{"formula": "a-InGaO (In:Ga = 1:5)", "case": "O atom (bonded to 1 In and 2 Ga at 1.81 to 2.21 Å), sample 2, generated by quenching, no defect introduced", "xc": "r2SCAN with semicore states", "remark": "such values missed their lab check; a learned potential made the glass", "¹⁷O quadrupole coupling constant (C_Q) [MHz]": 4.31}
{"formula": "zinc blende ZnO with Be on 25% of the cation sites", "case": "stress-free, one quasi-random Zn36Be12O48 cell", "xc": "r2SCAN+rVV10", "remark": "not checked against measurements", "unit-cell parameter a [Å]": 4.344}
{"formula": "hydroxylated monoclinic ZrO₂(1̄11) with 4.5 bridging OH nm⁻²", "case": "tetrakis(dimethylamido)hafnium adsorbed on a full inhibitor layer of butylphosphonic acid (bound by BuPO3H2 + OH* → PC4H10O3* + H2O; 4.5 per nm²), less one molecule per cell,, A = 1.33 nm² per cell", "xc": "transition-state theory on optB88-vdW//r2SCAN+rVV10", "remark": "not checked against measurements; the reference layer relaxed to a lower form; with estimated vibrations", "Arrhenius activation energy of molecular desorption at 250 °C [eV]": 1.04, "log10 of the molecular desorption rate constant in s⁻¹ at 150 °C": 6.7, "log10 of the molecular desorption rate constant in s⁻¹ at 250 °C": 9.1, "log10 of the molecular desorption rate constant in s⁻¹ at 350 °C": 10.7}
{"formula": "gas-phase dissociation WO(OMe)⁻ → WO + OCH3⁻", "xc": "ωB97M-V//ωB97X-D3(BJ)", "remark": "not checked against measurements; a ground state's spin is unsure", "0 K dissociation energy [eV]": 4.33}
{"formula": "fluorine-terminated m-HfO₂(1̄11) with a F surface density of 18.3 nm⁻²", "case": "ligand transfer F* + BCl3 → Cl* + BFCl2, which hands Cl to a top Hf atom (originally bonded to 5 F and 3 O; already with 1 Cl in place of as many F), surface area of 1.31 nm² per cell", "xc": "r2SCAN+rVV10", "remark": "not checked against measurements; a surface atom is also pulled from its site; the starting surface has a lower form; the surface is metastable, as it has a lower form", "reaction energy from the separated reactants to the separated products [eV]": 0.43, "reaction energy from the separated reactants to the adsorbed products, before desorption [eV]": -0.29, "ΔE_des of the gaseous product [eV]": 0.72}
{"formula": "OH-terminated amorphous Al₂O₃ (7.2 OH nm⁻²)", "case": "C atom (in C2H6ClSi; bonded to 3 H and Si; one of 2 alike) of reacted SiMe2Cl2 (split into C2H6ClSi (on O) and Cl (with no bond to the surface)), adsorbed at an areal density of 0.90/nm²", "xc": "HSE06 ΔSCF on r2SCAN+rVV10 geometries", "remark": "its lab check passed, but had no case like this; one small patch, and a learned potential made the glass; the surface is metastable, as it has a lower form; other products may be lower", "EB(C 1s) (adsorbate-free surface E_vac = 0, calibrated to one experimental line) [eV]": 289.20}
{"formula": "the gas-phase reaction Pd(acac)2 → Pd(acac) + acac", "case": "acac: acetylacetonato", "xc": "ωB97M(2)//PBE0-D3(BJ)", "remark": "not checked against measurements", "BDE_298 [kJ/mol]": 358.1}
{"formula": "gas-phase reaction ScCl2(NMe2) → ScCl2 + NMe2", "xc": "a collision-limit estimate on PBE0-D3(BJ)", "remark": "not checked against measurements", "log10(k∞,max/s⁻¹) at 200 °C": -20.7, "log10(k∞,max/s⁻¹) at 300 °C": -13.7, "log10(k∞,max/s⁻¹) at 400 °C": -8.8}
{"formula": "process H₂O₂ + Si(OH)(SiH₃)₂(OSiH₃) → H₂O + Si(OH)(SiH₃)(OSiH₃)₂ in the aqueous phase", "case": "1 M in pure H2O, no dissociation, no explicit solvent waters", "xc": "LC-ωPBE-D3(BJ)/SMD//B3LYP-D4", "remark": "checked against only a few measurements", "ΔG_rxn at 25 °C [kJ/mol]": -534.8}
{"formula": "wurtzite GaN with In on 4.17% of the cation sites", "case": "stress-free, one quasi-random Ga46In2N48 cell", "xc": "r2SCAN", "remark": "the same calculation in r2SCAN+rVV10 missed its lab check", "high-frequency dielectric constant perpendicular to the c axis": 5.46, "extraordinary component of the high-frequency dielectric tensor, E ∥ c": 5.62}
{"formula": "atomic fluorine adsorbed on a freestanding monolayer of gray arsenic", "xc": "r2SCAN+rVV10", "remark": "not checked against measurements", "neutral defect formation energy referenced to F₂ gas [eV]": -1.79}
{"formula": "bare (110) face of RuAl", "case": "N atom (bonded to 2 H and C, and to Ru of the surface) of intact adsorbed aniline, adsorbed at an areal density of 1.00/nm²", "xc": "r2SCAN ΔSCF on r2SCAN+rVV10 geometries", "remark": "not checked against measurements", "core-level N 1s binding-energy shift (relative to N bonded to 2 H and C in gaseous aniline, after adding the adsorbate-free surface's work function) [eV]": -0.10, "initial-state part of the N 1s shift (relative to N bonded to 2 H and C in gaseous aniline, after adding the adsorbate-free surface's work function) [eV]": 2.60, "final-state (screening) part of the N 1s shift (relative to N bonded to 2 H and C in gaseous aniline, after adding the adsorbate-free surface's work function) [eV]": -2.70}